Formula	Theory	Shortest bond from adsorbate C to surface Ta [Å]	Shortest bond from adsorbate C to surface N [Å]	Longest C-C bond length within the adsorbate [Å]	Longest C-H bond length within the adsorbate [Å]
CH<sub>2</sub>C(C)CH_ad on N-term. ε-TaN(10-11)	rev-vdW-DF2	2.13	1.40	1.49	1.10